DFT results

t-phase HfO2 (space group P42/nmc) with 3.12 cation% Al and 3.12 cation% Ta, stress-free, one quasi-random Hf30AlTaO64 cell | r2SCAN+rVV10 (remark: not checked against measurements; the tetragonal cell is distorted, and is tetragonal only on average) | shortest lattice parameter of the pseudocubic cell: 5.040 angstrom | intermediate-length cell edge in the pseudocubic setting: 5.053 angstrom | max(a_pc, b_pc, c_pc): 5.201 angstrom
O-deficient, Ba-doped monoclinic Hf0.5Zr0.5O2 (P21/c), 6.25% of cation sites holding Ba and 3.12% of O sites empty for charge neutrality, clamped to the polar phase's (111) plane at -2% biaxial strain, in its own lowest orientation, one quasi-random Hf15Zr15Ba2O62 cell | r2SCAN (remark: not checked against measurements) | shortest lattice parameter of the pseudocubic cell: 5.136 angstrom | intermediate-length cell edge in the pseudocubic setting: 5.153 angstrom | max(a_pc, b_pc, c_pc): 5.392 angstrom
substoichiometric antipolar Pbca Hf0.75Zr0.25O2 missing 1.56% of its oxygen atoms, with the vacancies uncompensated, stress-free, one quasi-random Hf24Zr8O63 cell | r2SCAN+rVV10 (remark: not checked against measurements) | shortest lattice parameter of the pseudocubic cell: 5.002 angstrom | intermediate-length cell edge in the pseudocubic setting: 5.047 angstrom | max(a_pc, b_pc, c_pc): 5.230 angstrom
monoclinic (P21/c) HfO2 with C on 6.25% of the cation sites, stress-free, one quasi-random Hf30C2O64 cell | r2SCAN (remark: not checked against measurements) | shortest lattice parameter of the pseudocubic cell: 5.143 angstrom | intermediate-length cell edge in the pseudocubic setting: 5.148 angstrom | max(a_pc, b_pc, c_pc): 5.306 angstrom
tetragonal (P42/nmc) ZrO2 with Y on 6.25% of the cation sites and compensating vacancies on 1.56% of the O sites, clamped to the polar phase's (111) plane at -2% biaxial strain, in its own lowest orientation, one quasi-random Zr30Y2O63 cell | r2SCAN (remark: not checked against measurements) | shortest lattice parameter of the pseudocubic cell: 5.095 angstrom | intermediate-length cell edge in the pseudocubic setting: 5.106 angstrom | max(a_pc, b_pc, c_pc): 5.228 angstrom
antipolar orthorhombic Pbca Hf0.5Zr0.5O2 with an yttrium cation fraction of 6.25% and a compensating oxygen-vacancy concentration of 1.56% of O sites, clamped to the polar phase's (001) plane at 0% biaxial strain, in its own lowest orientation, one quasi-random Hf15Zr15Y2O63 cell | LDA (remark: not checked against measurements) | shortest lattice parameter of the pseudocubic cell: 5.012 angstrom | intermediate-length cell edge in the pseudocubic setting: 5.032 angstrom | max(a_pc, b_pc, c_pc): 5.207 angstrom
Er-doped, O-deficient tetragonal ZrO2 (P42/nmc) with Er on 18.8% of cation sites and compensating vacancies on 4.69% of O sites, stress-free, one quasi-random Zr26Er6O61 cell | PBEsol (remark: not checked against measurements; nearer to cubic than to tetragonal) | shortest lattice parameter of the pseudocubic cell: 5.121 angstrom | intermediate-length cell edge in the pseudocubic setting: 5.124 angstrom | max(a_pc, b_pc, c_pc): 5.127 angstrom
monoclinic (P21/c) ZrO2 with Ce on 6.25% of the cation sites, clamped to the polar phase's (001) plane at +2% biaxial strain, in its own lowest orientation, one quasi-random Zr30Ce2O64 cell | PBEsol (remark: not checked against measurements) | shortest lattice parameter of the pseudocubic cell: 5.173 angstrom | intermediate-length cell edge in the pseudocubic setting: 5.179 angstrom | max(a_pc, b_pc, c_pc): 5.379 angstrom
La-doped, O-deficient tetragonal ZrO2 (P42/nmc) with La on 12.5% of cation sites and compensating vacancies on 3.12% of O sites, stress-free, one quasi-random Zr28La4O62 cell | r2SCAN+rVV10 (remark: not checked against measurements) | shortest lattice parameter of the pseudocubic cell: 5.157 angstrom | intermediate-length cell edge in the pseudocubic setting: 5.161 angstrom | max(a_pc, b_pc, c_pc): 5.216 angstrom
monoclinic (P21/c) ZrO2 with La on 12.5% of the cation sites and compensating vacancies on 3.12% of the O sites, with the dopants filling adjacent cation planes in turn, normal to the polar phase's a axis, stress-free, Zr28La4O62 cell | r2SCAN (remark: not checked against measurements) | shortest lattice parameter of the pseudocubic cell: 5.228 angstrom | intermediate-length cell edge in the pseudocubic setting: 5.238 angstrom | max(a_pc, b_pc, c_pc): 5.392 angstrom
antipolar orthorhombic (Pbca) Hf0.5Zr0.5O2 with Al on 3.12% of the cation sites and Ta on 3.12% of the cation sites, stress-free, one quasi-random Hf15Zr15AlTaO64 cell | LDA (remark: not checked against measurements) | shortest lattice parameter of the pseudocubic cell: 4.955 angstrom | intermediate-length cell edge in the pseudocubic setting: 5.003 angstrom | max(a_pc, b_pc, c_pc): 5.175 angstrom
Sr-substituted polar orthorhombic ZrO2 with Sr on 3.12% of cation sites and 1.56% of the O sites vacant to compensate it, clamped to the polar phase's (111) plane at +1% biaxial strain, in its own lowest orientation, one quasi-random Zr31SrO63 cell | PBEsol (remark: not checked against measurements) | shortest lattice parameter of the pseudocubic cell: 5.076 angstrom | intermediate-length cell edge in the pseudocubic setting: 5.109 angstrom | max(a_pc, b_pc, c_pc): 5.288 angstrom
tetragonal ZrO2 in P42/nmc with Gd at 6.25% and Ge at 3.12% of the cation sites and O vacancies at 1.56% of the O sites for charge neutrality, stress-free, one quasi-random Zr29Gd2GeO63 cell | HSE06 (remark: not checked against measurements) | shortest lattice parameter of the pseudocubic cell: 5.100 angstrom | intermediate-length cell edge in the pseudocubic setting: 5.100 angstrom | max(a_pc, b_pc, c_pc): 5.177 angstrom
Mn-doped, O-deficient tetragonal ZrO2 (P42/nmc) with Mn on 9.38% of cation sites and compensating vacancies on 4.69% of O sites, stress-free, one quasi-random Zr29Mn3O61 cell | r2SCAN (remark: not checked against measurements; an electronic state is unsure) | shortest lattice parameter of the pseudocubic cell: 5.093 angstrom | intermediate-length cell edge in the pseudocubic setting: 5.096 angstrom | max(a_pc, b_pc, c_pc): 5.163 angstrom
tetragonal P42/nmc Hf0.5Zr0.5O2 with Ge substituting 6.25% of the cations, clamped to the polar phase's (111) plane at 0% biaxial strain, in its own lowest orientation, one quasi-random Hf15Zr15Ge2O64 cell | LDA (remark: not checked against measurements) | shortest lattice parameter of the pseudocubic cell: 5.000 angstrom | intermediate-length cell edge in the pseudocubic setting: 5.018 angstrom | max(a_pc, b_pc, c_pc): 5.128 angstrom
ZrO2 with the monoclinic P21/c crystal structure, clamped to the polar phase's (001) plane at -1% biaxial strain, in its own lowest orientation | PBEsol (remark: not checked against measurements) | shortest lattice parameter of the pseudocubic cell: 5.000 angstrom | intermediate-length cell edge in the pseudocubic setting: 5.204 angstrom | max(a_pc, b_pc, c_pc): 5.326 angstrom
P21/c HfO2 co-doped with 6.25% Y and 3.12% Si on the cation sublattice, charge-compensated by vacancies on 1.56% of O sites, stress-free, one quasi-random Hf29Y2SiO63 cell | PBEsol (remark: not checked against measurements) | shortest lattice parameter of the pseudocubic cell: 5.119 angstrom | intermediate-length cell edge in the pseudocubic setting: 5.175 angstrom | max(a_pc, b_pc, c_pc): 5.304 angstrom
Y-doped t-HfO2 (P42/nmc, 12.5% cation substitution, 3.12% of O sites vacant for charge compensation, dopants filling successive cation planes normal to the polar-phase c axis), stress-free, Hf28Y4O62 cell | LDA (remark: not checked against measurements; the tetragonal cell is distorted, and is tetragonal only on average) | shortest lattice parameter of the pseudocubic cell: 5.053 angstrom | intermediate-length cell edge in the pseudocubic setting: 5.066 angstrom | max(a_pc, b_pc, c_pc): 5.069 angstrom
Cr-doped, O-deficient tetragonal HfO2 (P42/nmc) with Cr on 12.5% of cation sites and compensating vacancies on 3.12% of O sites, stress-free, one quasi-random Hf28Cr4O62 cell | HSE06 (remark: not checked against measurements; the tetragonal cell is distorted, and is tetragonal only on average) | shortest lattice parameter of the pseudocubic cell: 5.040 angstrom | intermediate-length cell edge in the pseudocubic setting: 5.079 angstrom | max(a_pc, b_pc, c_pc): 5.127 angstrom
Pbca-Hf0.5Zr0.5O2 (antipolar orthorhombic polymorph), clamped to the polar phase's (001) plane at +2% biaxial strain, in its own lowest orientation, one quasi-random Hf16Zr16O64 cell | r2SCAN (remark: not checked against measurements) | shortest lattice parameter of the pseudocubic cell: 4.948 angstrom | intermediate-length cell edge in the pseudocubic setting: 5.152 angstrom | max(a_pc, b_pc, c_pc): 5.372 angstrom
t-Hf0.5Zr0.5O2 (P42/nmc) with 3.12% N on the anion sites and 1.56% compensating O vacancies (per O site), stress-free, one quasi-random Hf16Zr16O61N2 cell | r2SCAN+rVV10 (remark: not checked against measurements) | shortest lattice parameter of the pseudocubic cell: 5.070 angstrom | intermediate-length cell edge in the pseudocubic setting: 5.075 angstrom | max(a_pc, b_pc, c_pc): 5.168 angstrom
tetragonal (P42/nmc) Hf0.5Zr0.5O2 with La on 3.12% of the cation sites, Al on 3.12% of the cation sites and compensating vacancies on 1.56% of the O sites, stress-free, one quasi-random Hf15Zr15LaAlO63 cell | r2SCAN+rVV10 (remark: not checked against measurements; the tetragonal cell is distorted, and is tetragonal only on average) | shortest lattice parameter of the pseudocubic cell: 5.089 angstrom | intermediate-length cell edge in the pseudocubic setting: 5.105 angstrom | max(a_pc, b_pc, c_pc): 5.130 angstrom
monoclinic (P21/c) Hf0.5Zr0.5O2 with La on 6.25% of the cation sites and compensating vacancies on 1.56% of the O sites, clamped to the polar phase's (001) plane at +3% biaxial strain, in its own lowest orientation, one quasi-random Hf15Zr15La2O63 cell | PBEsol (remark: not checked against measurements) | shortest lattice parameter of the pseudocubic cell: 5.121 angstrom | intermediate-length cell edge in the pseudocubic setting: 5.212 angstrom | max(a_pc, b_pc, c_pc): 5.429 angstrom
monoclinic (P21/c) ZrO2 with Y on 12.5% of the cation sites and compensating vacancies on 3.12% of the O sites, clamped to the polar phase's (001) plane at +2% biaxial strain, in its own lowest orientation, one quasi-random Zr28Y4O62 cell | PBEsol (remark: not checked against measurements) | shortest lattice parameter of the pseudocubic cell: 5.178 angstrom | intermediate-length cell edge in the pseudocubic setting: 5.191 angstrom | max(a_pc, b_pc, c_pc): 5.374 angstrom